First-principles data

Compound	Case	Method	Remark	Result
underdense amorphous InGaZnO$_4$ of density 4.75 g/cm³	O atom (bonded to 1 In, 1 Ga and 1 Zn; 3.58 Å from the defect) at interstitial H (charge +1; as a hydroxyl; nearest metals In at 2.6 Å, In at 2.6 Å, Ga at 2.8 Å, Zn at 3.4 Å and In at 3.5 Å)	LAK on r²SCAN geometries	such values missed their lab check; a learned potential made the glass	¹⁷O quadrupolar coupling constant C_Q 5.51 MHz
a-SiO$_2$ (4.1 OH/nm²)	reaction O-H* + Ru(PhEt)(Et-chd) → O-Ru(PhEt)(Et-chd·H)* (Ru(PhEt)(Et-chd) = (1-ethyl-1,4-cyclohexadiene)(ethylbenzene)ruthenium) at a full inhibitor layer of acetic acid (bound by AcOH + OH* → C2H3O2* + H2O; 3.4 per nm²), in-plane cell area 1.45 nm², pressure of the gas 10 Pa	transition-state theory on rev-vdW-DF2//r²SCAN+rVV10	not checked against measurements; a spectator ligand has slipped on or left its metal; an unconfirmed saddle; one patch of a glass that a learned potential made; the product can fall back, so it assumes a further step that takes 1 s; the slab has a lower form; with estimated vibrations	lg(r$_{net}$ / s⁻¹) per site, competing pathways excluded, T = 150 °C -34.0; lg(r$_{net}$ / s⁻¹) per site, competing pathways excluded, T = 250 °C -30.7; lg(r$_{net}$ / s⁻¹) per site, competing pathways excluded, T = 350 °C -28.4